Calculated properties

Formula, Space group, System, Theory, Remark, A_iso(¹⁷⁷Hf) [MHz], ¹⁷⁷Hf anisotropic hyperfine parameter b (A∥ = a + 2b) [MHz]
orthorhombic HfO2, Pca2_1, "nitrogen–zirconium complex (N_O–Zr_Hf), charge 0, spin 1/2, on the O site with 3 Hf at a mean 2.10 Å, about C1 symmetry, nucleus: Hf with 6 O at 2.04 to 2.26 Å and 1 N at 2.18 Å, 2.18 Å from the atom with the most spin", r2SCAN on HSE06 geometries, the electron may be partly the host's own; the isotropic part lacks core polarization, -23.0, -0.48
ordered Hf0.5Zr0.5O2, Pc, "tungsten–vacancy complex (W_Hf–Va_Hf), polar orthorhombic phase, Hf and Zr in alternate (001) planes, charge -3, spin 1/2, about C1 symmetry, nucleus: Hf with 7 O at 2.07 to 2.21 Å, 3.75 Å from the atom with the most spin", r2SCAN on HSE06 geometries, hardly checked against measurements for such a metal; the isotropic part lacks core polarization, 2.62, 0.27